Crystal  Case  Functional  Remark  Result
thermal ALD of RuSi on Ru/Si-terminated CsCl-type RuSi(110) from Ru(tmm)(CO)3, then Si2H6  doses: 10 Pa for 2 s then 100 Pa for 10 s, with 5 s purges, tmm: trimethylenemethane  a mean-field microkinetic model on rev-vdW-DF2 (worse than guessing on published processes)  this model missed its lab check; the model has no sink for the precursor's carbon, so any that stays limits growth; no growth of RuSi, with solid SiC favoured; that may be false, as this functional puts deposition too far uphill  net Ru growth per cycle at 200 °C 0.00 atoms/nm²; net Si growth per cycle at 200 °C 0.00 atoms/nm²
thermal ALD of Ru on Ru(0001) from [RuCl2(CO)3]2, then chd  doses: 10 Pa for 2 s then 100 Pa for 10 s, with 5 s purges, chd: 1,3-cyclohexadiene  a mean-field microkinetic model on optB88-vdW//rev-vdW-DF2 (worse than guessing on published processes)  this model missed its lab check; the model has no sink for the precursor's carbon, so any that stays limits growth; unlimited, CVD-like growth from an endless supply of gas  net Ru growth per cycle at 300 °C 0.19 atoms/nm²